{"formula": "α-aluminium trifluoride", "case": "conduction electrons", "xc": "PBEsol on HSE06 bands", "charge-carrier drift mobility μ at a temperature of 300 K [cm2/V·s]": 65, "weighted mobility (T = 300 K) [cm2/V·s]": 26, "diffusion coefficient D at room temperature [cm²/s]": 1.7, "carrier momentum relaxation time τm at room temperature [fs]": 20, "acoustic-phonon resistivity share ρac/ρ to the nearest 5%": 0.00, "transport effective mass at room temperature [m_e]": 0.55}
{"formula": "rhombohedral lithium metaniobate", "sg": "R3c", "case": "conduction electrons", "xc": "PBEsol on HSE06 bands+SOC", "remark": "Along at least one direction, the mobility isn't converged; The power factor isn't converged with the carriers' mesh of wavevectors", "charge-carrier drift mobility μ at a temperature of 300 K [cm2/V·s]": 8.0, "weighted mobility (T = 300 K) [cm2/V·s]": 86, "diffusion coefficient D at room temperature [cm²/s]": 0.21, "carrier momentum relaxation time τm at room temperature [fs]": 6.7, "transport effective mass at room temperature [m_e]": 1.5, "all-valley density-of-states mass m_DOS at room temperature [m_e]": 4.9}
{"formula": "wurtzite MgTe", "sg": "P63mc", "case": "electrons", "xc": "PBEsol on HSE06 bands+SOC", "charge-carrier drift mobility μ at a temperature of 300 K [cm2/V·s]": 410, "weighted mobility (T = 300 K) [cm2/V·s]": 32, "diffusion coefficient D at room temperature [cm²/s]": 11, "carrier momentum relaxation time τm at room temperature [fs]": 44, "acoustic-phonon resistivity share ρac/ρ to the nearest 5%": 10, "transport effective mass at room temperature [m_e]": 0.19}
{"formula": "orthorhombic InS (indium(II) sulfide)", "sg": "Pnnm", "case": "hole-type charge carriers", "xc": "PBEsol on HSE06 bands", "remark": "The mobility isn't shown to be converged with the carriers' mesh of wavevectors", "charge-carrier drift mobility μ at a temperature of 300 K [cm2/V·s]": 72, "weighted mobility (T = 300 K) [cm2/V·s]": 76, "diffusion coefficient D at room temperature [cm²/s]": 1.9, "carrier momentum relaxation time τm at room temperature [fs]": 24, "transport effective mass at room temperature [m_e]": 0.59, "all-valley density-of-states mass m_DOS at room temperature [m_e]": 1.0}